First-principles data

compound; symmetry; theory; remark; SnGeSe₃–SnGeS₃ mixing energy (P21/c endmembers as reference) [meV atom⁻¹]
Sn₂Ge₂SeS₅; P2₁; r2SCAN-L; doubtful: it includes the strain energy of another functional's geometry; 4.012